SnGeO4 [I41md, #109], +1.5% isotropic strain within the (001) plane by PET-MAD-S 1.6 (machine-learned potential) → energy relative to the unstrained structure 4.780 meV atom⁻¹, average in-plane stress (tensile positive) 4.606 GPa
AgInW2O8 [P2/c, #13], -1.6% isotropic strain within the (001) plane by r2SCAN → energy relative to the unstrained structure 4.012 meV atom⁻¹, average in-plane stress (tensile positive) -2.978 GPa
ScPb2TaO6 [Amm2], +2% biaxial strain in the (001) plane, other dimensions held by PBE → energy relative to the unstrained structure 9.450 meV atom⁻¹, average in-plane stress (tensile positive) 5.048 GPa
In3AlN4 [C2/m], +2% uniaxial strain along [010], other dimensions held by PET-MAD-S 1.6+D3(BJ) (machine-learned potential) → energy relative to the unstrained structure 5.463 meV atom⁻¹, uniaxial stress σ (positive in tension) 7.360 GPa
NiCo2S4 [Fd-3m], -3.6% biaxial strain in the (110) plane by PET-OMat-S (machine-learned potential) → energy relative to the unstrained structure 27.92 meV atom⁻¹, average in-plane stress (tensile positive) -9.462 GPa
Sn2SSe [R-3m, #166], -2% isotropic strain within the (10-10) plane by PET-OMAD-S (machine-learned potential) → energy relative to the unstrained structure 3.866 meV atom⁻¹, average in-plane stress (tensile positive) -1.230 GPa
SnSi9 [R3m], +2.25% shear strain between [11-20] and [0001] by PET-MAD-S 1.6 (machine-learned potential) → energy relative to the unstrained structure 1.544 meV atom⁻¹, shear stress 0.992 GPa
ZrSnTe4, two-dimensional crystal, biaxially strained in plane by +2% by MACE-MPA-0 (machine-learned potential) → energy relative to the unstrained structure 5.308 meV atom⁻¹, average in-plane stress (tensile positive) 0.807 N/m
Bi-I, sheared by +3% between the [0001] and [11-20] axes by PBE → energy relative to the unstrained structure 0.813 meV atom⁻¹, shear stress 0.254 GPa
γ-Si3N4 [Fd-3m, #227], (001)-plane biaxial strain: +2.4%, cell clamped out of plane by PET-OMat-S+D3(BJ) (machine-learned potential) → energy relative to the unstrained structure 20.87 meV atom⁻¹, average in-plane stress (tensile positive) 15.68 GPa
PdAu2In3 [Cmmm], -3% biaxial strain in the (100) plane by r2SCAN (remark: doubtful) → energy relative to the unstrained structure 14.41 meV atom⁻¹
Ba2SnTiO6 [Fm-3m, #225], +1% strain applied along the [001] axis by PBEsol → energy relative to the unstrained structure 0.893 meV atom⁻¹, uniaxial stress σ (positive in tension) 2.307 GPa
51R-SiC [R3m, #160], +0.75% strain applied along the [0001] axis by MACE-MPA-0 (machine-learned potential) → energy relative to the unstrained structure 0.965 meV atom⁻¹, uniaxial stress σ (positive in tension) 3.866 GPa
monoclinic InGaO3, +1.6% isotropic strain within the (001) plane by PBEsol → energy relative to the unstrained structure 5.012 meV atom⁻¹, average in-plane stress (tensile positive) 4.271 GPa
low quartz (SiO2), -3% isotropic strain within the (0001) plane by non-SCC DFTB (tight binding) → energy relative to the unstrained structure 5.683 meV atom⁻¹, average in-plane stress (tensile positive) -2.629 GPa
CdZn3S4 [P3m1, #156], +0.75% isotropic strain within the (10-10) plane by PET-MAD-S 1.6+D3(BJ) (machine-learned potential) → energy relative to the unstrained structure 0.914 meV atom⁻¹, average in-plane stress (tensile positive) 0.922 GPa